First-principles data

According to binary-encounter-Bethe (BEB) theory on G0W0 levels//ωB97X-D3(BJ), gaseous SiH2Cl (name: chlorosilyl radical) (remark: not checked against measurements) has a σ_ion (total, electron impact, 10 eV) of 0.118 Å², a σ_ion (total, electron impact, 12 eV) of 0.372 Å², a σ_ion (total, electron impact, 15 eV) of 1.38 Å², a σ_ion (total, electron impact, 20 eV) of 3.38 Å², a σ_ion (total, electron impact, 30 eV) of 5.94 Å² and a σ_ion (total, electron impact, 50 eV) of 7.62 Å².
According to binary-encounter-Bethe (BEB) theory on Hartree-Fock orbitals with an ωB97M-V threshold, gaseous V(SH)4 (name: tetrakis(sulfanyl)vanadium) (remark: not checked against measurements; its ionization threshold is unsure) has a σ_ion (total, electron impact, 10 eV) of 0.0497 Å² and a σ_ion (total, electron impact, 12 eV) of 0.785 Å².